B3 BeTe
functional: GGA-PBE
calculated direct gap Eg,dir: 3.616 eV
experimental value: smallest direct gap 4.1 eV (zinc blende, 300 K, optical reflection)

vacancy-ordered double perovskite Cs₂I₆Te, external pressure of 1 GPa
functional: HSEsol
calculated direct gap Eg,dir: 2.148 eV

tetragonal Cu₃NbS₄ (copper niobium sulfide) (space group I-42m, no. 121)
functional: optB88-vdW
calculated direct gap Eg,dir: 0.512 eV

trigonal InAl₂N₃ (indium aluminum nitride) (space group P3m1, no. 156)
functional: PBEsol0
calculated direct gap Eg,dir: 3.028 eV

cubic Rb₂Te, ε_[001] = -2%, uniaxial
functional: GGA-PBEsol
calculated direct gap Eg,dir: 2.146 eV

calcite-type BO₃Sc
functional: PBE0
calculated direct gap Eg,dir: 7.131 eV

LiScS2 (space group R-3m), at 4 GPa
functional: HSE06
calculated direct gap Eg,dir: 3.654 eV

trigonal ordered Mg₀.₅Cd₀.₅S (space group P3m1, no. 156), ε_[0001] = +3%, uniaxial
functional: PBE0@PBE
calculated direct gap Eg,dir: 3.569 eV

cubic BAs (space group F-43m), at 12 GPa
functional: GGA-PBE
calculated direct gap Eg,dir: 3.345 eV
experimental value: BAs (F-43m) at ambient pressure: smallest direct gap 4.12 eV (298 K, ellipsometry)

tetragonal ordered Sn₀.₂₅Si₀.₇₅ (space group P-4m2, no. 115), ε_[100] = -0.8%, uniaxial
functional: HSE06
calculated direct gap Eg,dir: 0.995 eV

rhombohedral IPSr₂ (space group R-3m, no. 166)
functional: GLLB-SC
calculated direct gap Eg,dir: 3.395 eV

tetragonal AlB₃N₄ (space group P-4m2, no. 115), biaxially strained by -1.5% in the (100) plane
functional: GFN1-xTB (tight binding)
calculated direct gap Eg,dir: 2.400 eV